First-principles data

AcPaMoO6 (Pc) | r²SCAN | mean Bader atomic volume of actinium 19.2 Å³ | mean Bader atomic volume of protactinium 16.0 Å³ | mean Bader atomic volume of molybdenum 11.3 Å³ | mean Bader atomic volume of oxygen 12.2 Å³
Y3Cu2Si4 (C2/m) | r²SCAN | mean Bader atomic volume of yttrium 15.5 Å³ | mean Bader atomic volume of copper 17.6 Å³ | mean Bader atomic volume of silicon 21.6 Å³
Y3PdGa12 (P4/mmm) | r²SCAN | mean Bader atomic volume of yttrium 15.4 Å³ | mean Bader atomic volume of palladium 18.4 Å³ | mean Bader atomic volume of gallium 19.2 Å³
BiZnInS4 (Imma) | r²SCAN | mean Bader atomic volume of bismuth 20.8 Å³ | mean Bader atomic volume of zinc 14.5 Å³ | mean Bader atomic volume of indium 15.4 Å³ | mean Bader atomic volume of sulfur 28.1 Å³
Ta5Ga3B (P63/mcm) | r²SCAN | mean Bader atomic volume of tantalum 15.1 Å³ | mean Bader atomic volume of gallium 16.8 Å³ | mean Bader atomic volume of boron 11.6 Å³
Hf2ON2 (P1) | r²SCAN | mean Bader atomic volume of hafnium 10.7 Å³ | mean Bader atomic volume of oxygen 13.1 Å³ | mean Bader atomic volume of nitrogen 14.4 Å³
La3YS6 (R-3) | r²SCAN+rVV10 | mean Bader atomic volume of lanthanum 22.2 Å³ | mean Bader atomic volume of yttrium 14.3 Å³ | mean Bader atomic volume of sulfur 34.4 Å³
MgSn2F6 (P21/c) | r²SCAN | mean Bader atomic volume of magnesium 4.4 Å³ | mean Bader atomic volume of tin 27.1 Å³ | mean Bader atomic volume of fluorine 16.3 Å³
TiMnRuGa (F-43m) | r²SCAN | mean Bader atomic volume of titanium 9.8 Å³ | mean Bader atomic volume of manganese 12.9 Å³ | mean Bader atomic volume of ruthenium 19.5 Å³ | mean Bader atomic volume of gallium 13.8 Å³
Ca2Au4Ga3Sb (P-4m2) | r²SCAN | mean Bader atomic volume of calcium 14.9 Å³ | mean Bader atomic volume of gold 27.1 Å³ | mean Bader atomic volume of gallium 16.9 Å³ | mean Bader atomic volume of antimony 25.7 Å³
C12H9O3PSe (R3c) | r²SCAN+rVV10 | mean Bader atomic volume of carbon 11.8 Å³ | mean Bader atomic volume of hydrogen 6.2 Å³ | mean Bader atomic volume of phosphorus 8.2 Å³ | mean Bader atomic volume of oxygen 14.4 Å³ | mean Bader atomic volume of selenium 39.0 Å³
kremersite ((NH4)2FeCl5·H2O) | r²SCAN+U+rVV10 | mean Bader atomic volume of nitrogen 14.5 Å³ | mean Bader atomic volume of hydrogen 2.7 Å³ | mean Bader atomic volume of iron 8.9 Å³ | mean Bader atomic volume of oxygen 16.7 Å³ | mean Bader atomic volume of chlorine 29.1 Å³
Ti2RuIr (P4/mmm) | r²SCAN | mean Bader atomic volume of titanium 9.0 Å³ | mean Bader atomic volume of ruthenium 19.4 Å³ | mean Bader atomic volume of iridium 21.1 Å³
lithium formate monohydrate (CH3LiO3) | r²SCAN+rVV10 | mean Bader atomic volume of lithium 3.0 Å³ | mean Bader atomic volume of hydrogen 3.4 Å³ | mean Bader atomic volume of carbon 6.3 Å³ | mean Bader atomic volume of oxygen 17.9 Å³
SrMg2Zn (P4/nmm) | r²SCAN | mean Bader atomic volume of strontium 22.1 Å³ | mean Bader atomic volume of magnesium 21.0 Å³ | mean Bader atomic volume of zinc 43.8 Å³
CsTl2MoCl6 (P21/c) | r²SCAN+U+rVV10 | mean Bader atomic volume of cesium 38.5 Å³ | mean Bader atomic volume of thallium 31.8 Å³ | mean Bader atomic volume of molybdenum 14.1 Å³ | mean Bader atomic volume of chlorine 31.0 Å³